r²SCAN + SOC gives HfBaTe3 (Pnma, orthorhombic) a r2SCAN gap with SOC of 0.09 eV.
r²SCAN+rVV10 predicts that UHgRbCl6 (P-31c, trigonal) has an EFG V_zz (Rb) of 1.97 ×10²¹ V/m², a Rb quadrupolar asymmetry parameter η_Q of 0.00, a Rb NQCC (absolute value) of 6.37 MHz, a Rb NQR frequency ν_NQR (highest line) of 3.18 MHz, an EFG V_zz (Cl) of 4.57 ×10²¹ V/m² and a Cl quadrupolar asymmetry parameter η_Q of 0.38.
DFT-r2SCAN gives In3Ag5Ba2 (Ibam, orthorhombic) a 5p orbital population per Ba atom (occupied states) of 6.0, a Ba 5p-band center vs. E_F (occupied states) of -13.99 eV, a 4d orbital population per Ag atom (occupied states) of 9.8, an Ag 4d-band center vs. E_F (occupied states) of -4.96 eV, a 5s orbital population per In atom (occupied states) of 1.5 and an In 5s-band center vs. E_F (occupied states) of -5.51 eV.
DFT-r2SCAN predicts that CrRuRh2 (Pmm2) has a minimum chromium–rhodium bond distance d_min of 2.64 Å, a minimum chromium–ruthenium bond distance d_min of 2.64 Å and a minimum ruthenium–rhodium bond distance d_min of 2.64 Å.
r²SCAN+rVV10 gives Sn2K3Br7 (I4/mmm, tetragonal) a 3p orbital population per K atom (occupied states) of 6.0, a potassium 3p band centre (filled states only, valence band top at zero) of -15.06 eV, a 5s orbital population per Sn atom (occupied states) of 1.9, a tin 5s band centre (filled states only, valence band top at zero) of -6.20 eV, a 5p orbital population per Sn atom (occupied states) of 1.6 and a 4p orbital population per Br atom (occupied states) of 5.5.
r²SCAN+U gives GdMnO3 (Pnma) a magnetization M of 0.60 μ_B/atom.
r²SCAN+U gives Mo3O16P3 (P-1, triclinic) a ΔE_hull of 15 meV/atom and a ρ of 3.52 g/cm^3.
DFT-r2SCAN predicts that PuLaSr2O6 (P21/c, monoclinic) has a magnetization M of 0.00 μ_B/atom.
DFT-HSE06 predicts that ThTlSe2Cl (P21/m, monoclinic) has a calculated electronic band gap of 2.67 eV.
DFT-r2SCAN gives AlInPd2Ba (P4/nmm, tetragonal) a minimum palladium–aluminum bond distance d_min of 2.57 Å, a minimum palladium–indium bond distance d_min of 2.81 Å and a minimum barium–palladium bond distance d_min of 3.42 Å.
DFT-r2SCAN gives Sn2ScY3C (Immm, orthorhombic) a minimum scandium–carbon bond distance d_min of 2.28 Å, a minimum yttrium–carbon bond distance d_min of 2.38 Å and a minimum yttrium–tin bond distance d_min of 3.18 Å.
r²SCAN+U predicts that La2NiIrO6 (P-1) has a formation enthalpy of -2.48 eV/atom.
DFT-r2SCAN gives AuIr2RuLa6 (R3, rhombohedral) an imaginary part of the interband dielectric function at 0.5 eV of 54, an imaginary part of the interband dielectric function at 0.75 eV of 38, an imaginary part of the interband dielectric function at 1 eV of 33, an imaginary part of the interband dielectric function at 1.25 eV of 26, an imaginary part of the interband dielectric function at 1.5 eV of 21 and an imaginary part of the interband dielectric function at 2 eV of 18.
r²SCAN+U gives YUO4 (R-3m) an average Bader volume of Y of 12.1 Å³, an average Bader volume of U of 14.5 Å³ and an average Bader volume of O of 12.6 Å³.
DFT-r2SCAN gives La2Ag4GaAl3 (P-4m2) a width of the hyperbolic region of 0.00 eV and a ⟨ε_2^inter⟩ (800–2500 nm) of 31.
DFT-HSE06 predicts that Bi2Sr3O (Cmcm, orthorhombic) has a calculated band gap including spin-orbit coupling of 0.00 eV.